Computed values

1. anatase (TiO₂), titanium-site cobalt (CoTi), charge -1, spin 2, about Cs symmetry, nucleus: Co with 6 O at 1.88 to 2.09 Å, part of the defect and with the most spin: HSE (remark: transition-metal guests' couplings missed their lab check; the orbital term is left out, and may be large) isotropic ⁵⁹Co hyperfine coupling a -165 MHz, axial ⁵⁹Co hyperfine coupling b (A∥ = a + 2b) 47.9 MHz